Relaxed structures from a DFT study of Sr on Sc's site in ScAl7N8 (Cm)

They can include metastable forms and reference structures, such as a clean host or a free molecule. Learned potentials proposed many of the starting structures, and made any amorphous part.

A periodic cell (Al28N32Sc3Sr, charge +2, net moment 1 μB), relaxed in HSE06 with forces of up to 0.18 eV/Å left:
64
Lattice="-5.0116 6.3218 5.4805 5.0116 6.3218 -5.4805 -5.0257 6.3218 -5.484" pbc="T T T"
Al 0.074 11.044 -8.125
N -0.641 9.485 -7.436
Al -2.52 9.482 -7.326
Al -2.453 12.643 -7.296
N -0.524 12.643 -7.311
Al -2.521 15.804 -7.326
N -2.764 6.322 -5.482
Al -0.001 6.322 -5.453
N 2.046 6.321 -5.466
N -3.018 9.468 -5.466
Sc -0.027 9.488 -5.501
N 2.027 9.501 -5.491
Al -4.94 9.564 -5.486
Sc -5.025 12.643 -5.481
N -2.962 12.643 -5.476
Al -4.94 15.723 -5.486
N -3.018 15.819 -5.466
N -0.515 7.832 -4.48
Al -2.4 7.883 -4.532
Al 2.416 7.952 -4.511
N -5.614 10.977 -4.505
Al -2.474 11.078 -4.541
N -0.591 11.153 -4.508
Al -2.475 14.209 -4.54
N -5.614 14.31 -4.505
N -5.697 8.212 -4.359
N -5.697 17.074 -4.359
Al -4.989 11.034 -2.752
Al 0.071 11.003 -2.798
Al -4.989 14.252 -2.753
N -3.058 4.736 -2.732
Al 0.03 4.768 -2.71
N 1.923 4.754 -2.692
N -3.058 7.907 -2.733
Al 0.03 7.875 -2.709
N 1.923 7.888 -2.693
N -3.095 11.025 -2.742
N -3.095 14.262 -2.741
Al -4.938 7.921 -2.644
N -0.728 12.643 -2.219
N -5.653 9.48 -1.956
N -0.623 6.322 -1.916
Al -2.653 12.643 -1.887
N -0.518 3.142 -1.806
Al -2.441 3.159 -1.825
Al -2.496 6.322 -1.831
Al -2.442 9.484 -1.825
N -0.519 9.502 -1.806
Al -7.391 12.643 -1.83
N -5.476 12.643 -1.845
Al -4.974 6.322 0.028
N -3.036 6.322 0.016
Sc -5.039 9.476 -0.021
N -2.984 9.464 -0.011
Sr -0.081 12.643 -0.027
Al -2.472 4.734 0.936
Al -2.472 7.909 0.936
Al -7.412 11.082 0.949
N -5.602 7.812 0.972
Al -2.595 11.013 0.97
N -5.527 11.133 1
Al -4.94 7.961 2.683
N -3.062 4.761 2.764
N -3.062 7.882 2.764

A periodic cell (Al28N32Sc3Sr, charge +1), relaxed in HSE06 with forces of up to 0.25 eV/Å left:
64
Lattice="-5.0116 6.3218 5.4805 5.0116 6.3218 -5.4805 -5.0257 6.3218 -5.484" pbc="T T T"
Al 0.065 11.064 -8.121
N -0.643 9.492 -7.428
Al -2.529 9.492 -7.306
Al -2.44 12.659 -7.301
N -0.521 12.659 -7.303
N -2.744 6.321 -5.481
N 2.009 6.314 -5.47
N -3.028 9.478 -5.459
Sc -0.006 9.471 -5.496
N 2.044 9.498 -5.486
Sc -5.014 12.63 -5.485
N -2.949 12.652 -5.476
Al -4.949 15.714 -5.478
N -3.029 15.825 -5.458
Al -0.016 6.33 -5.443
Al -4.99 9.481 -5.423
N -0.542 7.84 -4.471
Al -2.435 7.889 -4.528
Al 2.562 7.943 -4.517
N -5.611 10.995 -4.502
Al -2.478 11.073 -4.546
N -0.589 11.144 -4.527
Al -2.473 14.214 -4.534
N -5.616 14.294 -4.505
N -5.633 8.066 -4.45
N -5.715 17.044 -4.334
Al -4.997 11.032 -2.751
Al 0.061 11.016 -2.813
Al -4.994 14.262 -2.753
N -3.061 4.743 -2.728
Al 0.027 4.772 -2.693
N 1.921 4.764 -2.682
Al -4.988 7.949 -2.745
N -3.071 7.927 -2.724
Al 0.044 7.884 -2.719
N 1.937 7.902 -2.701
N -3.099 11.031 -2.745
N -3.103 14.274 -2.739
N -0.751 12.652 -2.252
N -0.629 6.338 -1.918
N -5.649 9.504 -1.92
Al -2.669 12.65 -1.879
Al -2.434 3.167 -1.816
N -0.52 3.159 -1.806
Al -2.508 6.345 -1.837
Al -7.518 9.493 -1.843
Al -2.453 9.488 -1.823
N -0.52 9.514 -1.804
Al -7.385 12.651 -1.824
N -5.474 12.655 -1.848
Sr -0.055 12.52 -0.09
Al -4.978 6.327 0.022
N -3.038 6.325 0.016
Sc -5.029 9.472 -0.015
N -2.978 9.466 -0.001
Al -2.46 4.735 0.935
Al -2.472 7.908 0.939
N -5.604 7.81 0.984
Al -2.604 11.027 0.976
Al -7.403 11.09 0.954
N -5.52 11.129 1.012
Al -4.948 7.971 2.704
N -3.069 4.773 2.764
N -3.063 7.89 2.767

A periodic cell (Al28N32Sc3Sr, charge -1), relaxed in HSE06:
64
Lattice="-5.0116 6.3218 5.4805 5.0116 6.3218 -5.4805 -5.0257 6.3218 -5.484" pbc="T T T"
Al 0 11.007 -8.203
N -0.648 9.442 -7.383
Al -2.529 9.466 -7.31
Al -2.434 12.645 -7.305
N -0.523 12.644 -7.317
N 1.968 6.321 -5.465
N -3.054 9.465 -5.455
Sc 0.016 9.472 -5.488
N 2.056 9.504 -5.495
Sc -5.007 12.643 -5.496
N -2.942 12.643 -5.478
N -3.055 15.822 -5.456
Al -0.038 6.32 -5.446
Al -5.021 9.5 -5.428
Al -5.022 15.787 -5.428
N -0.587 11.131 -4.552
N -0.522 7.845 -4.456
Al -2.399 7.895 -4.524
Al 2.527 7.932 -4.52
N -5.615 11.02 -4.503
Al -2.465 11.067 -4.544
Al -2.466 14.22 -4.545
N -5.616 14.266 -4.504
N -5.693 8.155 -4.393
N -5.694 17.132 -4.393
Al -4.988 11.041 -2.751
Al 0.001 11.092 -2.78
Al -4.988 14.246 -2.751
N -3.085 4.729 -2.731
Al 0.04 4.752 -2.702
N 1.931 4.753 -2.683
N -3.085 7.915 -2.731
Al 0.038 7.89 -2.703
N 1.929 7.892 -2.686
Al -5.011 7.958 -2.723
N -3.097 11.02 -2.745
N -3.097 14.266 -2.745
N -0.736 12.644 -2.159
N -0.64 6.321 -1.929
N -5.66 9.522 -1.903
N -5.483 12.644 -1.863
Al -2.55 12.643 -1.873
N -0.524 3.147 -1.816
Al -2.439 3.161 -1.829
Al -2.525 6.322 -1.846
Al -7.541 9.498 -1.83
Al -2.44 9.482 -1.828
N -0.524 9.495 -1.817
Al -7.386 12.643 -1.843
Al -4.998 6.322 0.01
N -3.051 6.321 0.008
Sc -4.996 9.494 -0.008
N -2.956 9.46 -0.013
Sr -9.97 12.644 -0.033
N -7.635 12.644 -0.005
Al -2.468 4.737 0.937
N -5.6 7.834 0.929
Al -2.469 7.905 0.938
Al -2.485 11.033 0.963
Al -7.411 11.07 0.955
N -5.534 11.12 1.026
Al -5.01 7.873 2.7
N -3.084 4.767 2.753
N -3.083 7.875 2.755

A periodic cell (Al28N32Sc3Sr, net moment 1 μB), relaxed in HSE06 with forces of up to 0.25 eV/Å left:
64
Lattice="-5.0116 6.3218 5.4805 5.0116 6.3218 -5.4805 -5.0257 6.3218 -5.484" pbc="T T T"
Al 0.017 11.029 -8.209
N -0.637 9.462 -7.385
Al -2.514 9.481 -7.303
Al -2.431 12.643 -7.3
N -0.521 12.643 -7.303
N -2.693 6.321 -5.481
N 1.999 6.321 -5.472
N -3.041 9.472 -5.454
Sc 0.01 9.475 -5.487
N 2.057 9.499 -5.481
Sc -5.01 12.643 -5.488
N -2.947 12.643 -5.475
N -3.041 15.815 -5.454
Al -0.017 6.321 -5.431
Al -5.001 9.494 -5.415
Al -5.001 15.792 -5.415
N -0.531 7.842 -4.46
Al -2.42 7.886 -4.521
Al 2.544 7.936 -4.509
N -5.608 11.009 -4.498
Al -2.479 11.067 -4.546
N -0.593 11.148 -4.522
Al -2.479 14.219 -4.546
N -5.608 14.278 -4.498
N -5.658 8.107 -4.414
N -5.658 17.18 -4.413
Al 0.056 10.998 -2.806
N -3.073 4.727 -2.719
Al 0.04 4.763 -2.704
N 1.934 4.753 -2.688
Al -4.995 7.936 -2.728
N -3.073 7.915 -2.719
Al 0.04 7.879 -2.704
N 1.934 7.889 -2.688
Al -4.995 11.026 -2.747
N -3.098 11.018 -2.741
Al -4.995 14.261 -2.747
N -3.098 14.268 -2.741
N -0.771 12.643 -2.307
N -0.634 6.321 -1.919
N -5.648 9.502 -1.904
Al -2.672 12.643 -1.877
N -0.52 3.146 -1.804
Al -2.441 3.168 -1.818
Al -2.519 6.321 -1.839
Al -7.525 9.483 -1.822
Al -2.441 9.474 -1.819
N -0.52 9.497 -1.804
Al -7.367 12.643 -1.826
N -5.464 12.643 -1.847
Al -4.985 6.321 0.008
N -3.043 6.321 0.02
Sc -5.002 9.49 -0.007
N -2.955 9.465 -0.001
Al -2.456 4.736 0.94
Al -2.456 7.906 0.94
N -5.605 7.817 0.958
Al -2.467 11.029 0.972
Al -7.432 11.079 0.96
N -5.543 11.122 1.02
Al -4.956 7.967 2.675
N -3.069 4.766 2.769
N -3.069 7.877 2.769
Sr -5.008 6.321 5.317

A periodic cell (Al28N32Sc3Sr, charge +3), relaxed in HSE06 with forces of up to 0.61 eV/Å left:
64
Lattice="-5.0116 6.3218 5.4805 5.0116 6.3218 -5.4805 -5.0257 6.3218 -5.484" pbc="T T T"
N -1.016 11.883 -9.529
N -1.093 13.148 -9.439
Al 0.071 11.107 -8.046
N -0.596 9.504 -7.457
Al -2.45 9.448 -7.398
Al -2.463 12.594 -7.204
N -0.514 12.578 -7.054
Al -4.676 10.076 -5.815
Sr -4.752 7.331 -5.721
Al -4.839 15.647 -5.658
N 2.122 9.381 -5.462
N -2.967 9.456 -5.495
Sc 0.032 9.496 -5.504
N -3.007 15.817 -5.506
N -3.068 12.596 -5.429
N -5.578 10.947 -4.557
Al 2.194 7.746 -4.539
N -0.452 7.828 -4.482
Al -2.297 7.874 -4.493
Al -2.393 11.09 -4.495
N -0.534 11.107 -4.469
Al -2.474 14.181 -4.546
N -5.612 14.506 -4.499
Al 0.008 4.776 -2.806
N -3.092 7.862 -2.755
Al -4.943 10.994 -2.801
N -3.055 14.242 -2.754
Al -4.936 14.272 -2.76
N -3.074 4.714 -2.741
N 1.912 4.734 -2.691
Al 0.04 7.842 -2.702
N 1.928 7.824 -2.66
N -3.066 11 -2.747
Al 0.046 11.095 -2.704
Al -4.97 7.753 -2.524
N -5.628 9.402 -2.059
N -5.525 12.627 -1.993
N -0.667 12.646 -2.024
N -0.491 3.149 -1.859
N -0.61 6.284 -1.894
Al -7.497 9.458 -1.912
Al -7.405 12.596 -1.91
Al -2.526 12.616 -1.875
Al -2.422 3.119 -1.828
Al -2.49 6.287 -1.828
Al -2.451 9.476 -1.835
N -0.533 9.463 -1.847
Sc -5.045 9.471 -0.086
Al -5.171 12.62 -0.094
N -3.254 12.605 -0.107
N -2.963 9.511 -0.01
N -7.673 12.657 -0.037
N -2.939 6.314 0.051
Sc -0.123 6.428 0.08
Al -4.9 6.288 0.152
Al -2.438 4.655 0.941
N -5.614 7.826 0.901
Al -7.45 11.086 0.921
N -5.567 11.102 0.946
Al -2.751 11.125 0.89
Al -2.476 7.97 0.952
Al -5.016 7.868 2.602
N -3.053 4.711 2.73
N -3.102 7.87 2.751

A periodic cell (Al28N32Sc3Sr, charge +2, net moment 1 μB), relaxed in DD-RSH-CAM:
64
Lattice="-5.0116 6.3218 5.4805 5.0116 6.3218 -5.4805 -5.0257 6.3218 -5.484" pbc="T T T"
Al 0.075 11.043 -8.124
N -0.637 9.487 -7.433
Al -2.514 9.481 -7.325
Al -2.447 12.643 -7.296
N -0.52 12.643 -7.308
N -2.782 6.321 -5.483
Al -0.025 6.322 -5.454
N 2.028 6.322 -5.467
N -3.017 9.471 -5.465
Sc -0.027 9.488 -5.499
N 2.029 9.494 -5.489
Al -4.936 9.561 -5.49
Sc -5.02 12.643 -5.476
N -2.955 12.643 -5.476
Al -4.936 15.726 -5.49
N -3.017 15.816 -5.465
N -0.523 7.832 -4.478
Al -2.408 7.878 -4.533
Al 2.412 7.945 -4.512
N -5.61 10.971 -4.509
Al -2.467 11.08 -4.537
N -0.587 11.153 -4.503
Al -2.467 14.207 -4.537
N -5.61 14.316 -4.509
N -5.698 8.205 -4.364
N -5.698 17.082 -4.364
Al -4.992 11.029 -2.756
Al 0.076 11.004 -2.796
Al -4.992 14.257 -2.756
N -3.058 4.732 -2.729
Al 0.03 4.771 -2.712
N 1.924 4.754 -2.694
N -3.058 7.911 -2.729
Al 0.03 7.872 -2.712
N 1.924 7.889 -2.694
N -3.097 11.028 -2.74
N -3.097 14.258 -2.74
Al -4.937 7.922 -2.643
N -0.731 12.643 -2.209
N -5.649 9.478 -1.952
N -0.621 6.322 -1.915
N -5.483 12.643 -1.852
Al -2.662 12.643 -1.884
N -0.517 3.143 -1.81
Al -2.439 3.156 -1.823
Al -2.493 6.322 -1.836
Al -7.526 9.483 -1.845
Al -2.439 9.487 -1.823
N -0.517 9.5 -1.81
Al -7.398 12.643 -1.827
Al -4.97 6.321 0.037
N -3.03 6.322 0.014
Sc -5.039 9.477 -0.019
N -2.983 9.471 -0.008
Sr -0.086 12.643 -0.028
Al -2.465 4.731 0.931
Al -2.465 7.912 0.931
Al -7.419 11.087 0.947
N -5.598 7.811 0.977
Al -2.6 11.02 0.969
N -5.535 11.132 1.002
Al -4.936 7.961 2.685
N -3.059 4.758 2.758
N -3.059 7.885 2.758

A periodic cell (Al28N32Sc3Sr, charge +1), relaxed in DD-RSH-CAM with forces of up to 0.17 eV/Å left:
64
Lattice="-5.0116 6.3218 5.4805 5.0116 6.3218 -5.4805 -5.0257 6.3218 -5.484" pbc="T T T"
Al 0.066 11.055 -8.119
N -0.642 9.489 -7.423
Al -2.526 9.494 -7.306
Al -2.44 12.655 -7.295
N -0.523 12.652 -7.304
N 2.015 6.316 -5.469
N -3.028 9.479 -5.461
Sc -0.009 9.469 -5.494
N 2.043 9.498 -5.488
Sc -5.015 12.628 -5.482
N -2.95 12.648 -5.471
Al -4.948 15.714 -5.478
N -3.029 15.822 -5.463
Al -0.016 6.332 -5.441
Al -4.99 9.481 -5.425
N -0.546 7.836 -4.469
Al -2.437 7.885 -4.528
Al 2.552 7.951 -4.513
N -5.614 10.988 -4.501
Al -2.474 11.07 -4.541
N -0.587 11.144 -4.521
Al -2.469 14.213 -4.536
N -5.613 14.295 -4.506
N -5.641 8.078 -4.439
N -5.708 17.057 -4.344
Al -4.998 11.032 -2.753
Al 0.063 11.016 -2.81
Al -4.995 14.264 -2.754
N -3.063 4.743 -2.728
Al 0.025 4.773 -2.701
N 1.92 4.765 -2.688
Al -4.985 7.946 -2.74
N -3.071 7.923 -2.722
Al 0.039 7.879 -2.719
N 1.933 7.895 -2.699
N -3.101 11.037 -2.738
N -3.102 14.27 -2.739
N -0.741 12.654 -2.236
N -0.629 6.332 -1.918
N -5.651 9.501 -1.927
Al -2.665 12.652 -1.88
Al -2.433 3.166 -1.818
N -0.52 3.157 -1.811
Al -2.507 6.342 -1.834
Al -7.519 9.491 -1.847
Al -2.451 9.487 -1.827
N -0.519 9.512 -1.805
Al -7.385 12.654 -1.822
N -5.474 12.654 -1.847
Sr -0.055 12.535 -0.083
Al -4.98 6.326 0.028
N -3.039 6.325 0.021
Sc -5.027 9.472 -0.019
N -2.975 9.472 -0.003
N -7.762 12.642 -0.003
Al -2.46 4.732 0.936
Al -2.467 7.912 0.934
N -5.603 7.814 0.98
Al -2.6 11.027 0.975
Al -7.407 11.092 0.951
N -5.525 11.129 1.007
Al -4.944 7.973 2.693
N -3.07 4.773 2.765
N -3.061 7.894 2.762

A periodic cell (Al28N32Sc3Sr, charge -1), relaxed in DD-RSH-CAM:
64
Lattice="-5.0116 6.3218 5.4805 5.0116 6.3218 -5.4805 -5.0257 6.3218 -5.484" pbc="T T T"
Al -0.001 11.007 -8.205
N -0.647 9.443 -7.384
Al -2.528 9.466 -7.311
Al -2.434 12.645 -7.305
N -0.525 12.644 -7.316
N 1.968 6.321 -5.465
N -3.052 9.466 -5.455
Sc 0.016 9.472 -5.488
N 2.056 9.504 -5.495
Sc -5.007 12.643 -5.495
N -2.943 12.643 -5.478
N -3.054 15.821 -5.456
Al -0.04 6.32 -5.444
Al -5.022 9.499 -5.426
Al -5.023 15.788 -5.426
N -0.587 11.132 -4.551
N -0.524 7.845 -4.457
Al -2.399 7.892 -4.525
Al 2.531 7.932 -4.52
N -5.615 11.018 -4.502
Al -2.463 11.069 -4.544
Al -2.464 14.219 -4.544
N -5.616 14.268 -4.503
N -5.693 8.155 -4.393
N -5.693 17.132 -4.392
Al -4.988 11.04 -2.751
Al 0 11.094 -2.779
Al -4.989 14.246 -2.752
N -3.086 4.729 -2.731
Al 0.039 4.753 -2.705
N 1.93 4.752 -2.684
N -3.086 7.914 -2.731
Al 0.037 7.889 -2.706
N 1.928 7.892 -2.687
Al -5.012 7.959 -2.725
N -3.098 11.021 -2.745
N -3.098 14.266 -2.745
N -0.735 12.644 -2.158
N -0.639 6.321 -1.929
N -5.659 9.522 -1.904
N -5.485 12.644 -1.864
Al -2.547 12.643 -1.874
N -0.525 3.149 -1.817
Al -2.438 3.161 -1.829
Al -2.524 6.322 -1.847
Al -7.54 9.498 -1.831
Al -2.439 9.482 -1.828
N -0.525 9.494 -1.818
Al -7.386 12.643 -1.841
Al -4.998 6.322 0.013
N -3.05 6.321 0.008
Sc -4.996 9.493 -0.008
N -2.956 9.461 -0.013
Sr -9.972 12.644 -0.032
N -7.636 12.644 -0.005
Al -2.466 4.736 0.937
N -5.6 7.833 0.931
Al -2.467 7.906 0.938
Al -2.482 11.032 0.963
Al -7.411 11.072 0.955
N -5.537 11.12 1.025
Al -5.011 7.871 2.701
N -3.084 4.766 2.753
N -3.084 7.876 2.754

A periodic cell (Al28N32Sc3Sr, net moment 1 μB), relaxed in DD-RSH-CAM with forces of up to 0.36 eV/Å left:
64
Lattice="-5.0116 6.3218 5.4805 5.0116 6.3218 -5.4805 -5.0257 6.3218 -5.484" pbc="T T T"
Al 0.015 11.028 -8.212
N -0.637 9.462 -7.387
Al -2.513 9.482 -7.304
Al -2.43 12.643 -7.3
N -0.521 12.643 -7.302
N -2.692 6.321 -5.482
N 1.999 6.321 -5.47
N -3.04 9.473 -5.454
Sc 0.009 9.476 -5.488
N 2.057 9.5 -5.481
Sc -5.009 12.643 -5.488
N -2.947 12.643 -5.475
N -3.04 15.814 -5.454
Al -0.02 6.321 -5.429
Al -5.003 9.494 -5.412
Al -5.003 15.792 -5.412
N -0.534 7.842 -4.461
Al -2.42 7.884 -4.522
Al 2.547 7.938 -4.508
N -5.608 11.008 -4.497
Al -2.476 11.068 -4.546
N -0.592 11.148 -4.519
Al -2.476 14.218 -4.546
N -5.608 14.278 -4.497
N -5.658 8.108 -4.414
N -5.658 17.178 -4.414
Al 0.056 10.995 -2.807
N -3.075 4.728 -2.72
Al 0.039 4.765 -2.707
N 1.932 4.753 -2.689
Al -4.997 7.936 -2.731
N -3.075 7.915 -2.72
Al 0.04 7.877 -2.707
N 1.932 7.89 -2.689
Al -4.995 11.025 -2.748
N -3.097 11.021 -2.742
Al -4.995 14.262 -2.748
N -3.097 14.266 -2.742
N -0.771 12.643 -2.299
N -0.634 6.321 -1.92
N -5.648 9.503 -1.907
Al -2.678 12.643 -1.875
N -0.521 3.147 -1.804
Al -2.441 3.169 -1.819
Al -2.518 6.321 -1.841
Al -7.524 9.483 -1.823
Al -2.441 9.474 -1.819
N -0.521 9.496 -1.804
Al -7.366 12.643 -1.825
N -5.466 12.643 -1.848
Al -4.986 6.321 0.011
N -3.042 6.321 0.02
Sc -5.002 9.489 -0.008
N -2.955 9.465 -0.001
Al -2.454 4.735 0.94
Al -2.454 7.907 0.94
N -5.604 7.816 0.961
Al -2.464 11.026 0.972
Al -7.431 11.081 0.959
N -5.545 11.123 1.02
Al -4.955 7.97 2.673
N -3.07 4.765 2.769
N -3.07 7.877 2.769
Sr -5.003 6.321 5.327

A periodic cell (Al28N32Sc3Sr, charge +3), relaxed in DD-RSH-CAM with forces of up to 0.32 eV/Å left:
64
Lattice="-5.0116 6.3218 5.4805 5.0116 6.3218 -5.4805 -5.0257 6.3218 -5.484" pbc="T T T"
N -1.022 11.9 -9.517
N -1.085 13.148 -9.444
Al 0.069 11.117 -8.044
N -0.599 9.51 -7.466
Al -2.453 9.454 -7.4
Al -2.461 12.6 -7.205
N -0.509 12.585 -7.051
Al -4.685 10.054 -5.806
Sr -4.76 7.306 -5.727
Al -4.828 15.634 -5.665
N 2.115 9.382 -5.462
N -2.972 9.455 -5.497
Sc 0.026 9.498 -5.508
N -3.002 15.811 -5.509
N -3.06 12.602 -5.427
N -5.579 10.938 -4.555
Al 2.201 7.746 -4.541
N -0.453 7.828 -4.487
Al -2.296 7.871 -4.495
Al -2.397 11.092 -4.493
N -0.54 11.111 -4.47
Al -2.464 14.182 -4.539
N -5.606 14.498 -4.507
Al 0.005 4.781 -2.8
N -3.088 7.862 -2.756
Al -4.942 10.992 -2.801
N -3.058 14.243 -2.752
Al -4.939 14.275 -2.764
N -3.077 4.72 -2.739
N 1.905 4.739 -2.688
Al 0.036 7.844 -2.711
N 1.921 7.827 -2.665
N -3.067 11 -2.746
Al 0.044 11.096 -2.708
Al -4.965 7.752 -2.529
N -5.628 9.398 -2.061
N -5.53 12.628 -1.991
N -0.674 12.644 -2.031
N -0.496 3.15 -1.859
N -0.612 6.29 -1.897
Al -7.495 9.457 -1.917
Al -7.404 12.597 -1.907
Al -2.531 12.616 -1.873
Al -2.426 3.12 -1.828
Al -2.488 6.291 -1.825
Al -2.446 9.479 -1.833
N -0.529 9.463 -1.845
Sc -5.042 9.468 -0.089
Al -5.172 12.618 -0.091
N -3.256 12.605 -0.098
N -2.959 9.515 -0.006
N -7.672 12.653 -0.033
N -2.94 6.313 0.052
Sc -0.116 6.415 0.077
Al -4.904 6.29 0.153
Al -2.438 4.653 0.941
N -5.607 7.827 0.909
Al -2.469 7.971 0.949
Al -7.448 11.082 0.921
Al -2.747 11.129 0.896
N -5.566 11.101 0.951
Al -5.014 7.863 2.609
N -3.053 4.713 2.73
N -3.098 7.873 2.75
